| formula | theory | remark | energy at the lower step edge relative to the terrace [eV] |
|---|---|---|---|
| a single Nb adatom at a close-packed step of W(110) | r2SCAN+rVV10 | the slab's magnetism may be an artefact | -0.749 |
| Ru(0001) B step with a triangular microfacet, Ni at every third edge position and a single Ru adatom at it | PBEsol | functionals disagree on its spin; the added element's arrangement is assumed | -0.615 |
| a single Al adatom at a B step (with a triangular microfacet) of Os(0001) | r2SCAN+rVV10 | - | -0.735 |
| Pt/Nb(110), single adatom at a close-packed step | RPBE | the slab's magnetism may be an artefact | -0.390 |
| single Sn atom adsorbed at an A-type, square-microfaceted step of Pd(111) | RPBE | the slab's magnetism may be an artefact | -0.711 |
| a single Hf adatom at an A step (with a square microfacet) of Re(0001) | r2SCAN+rVV10 | - | -1.215 |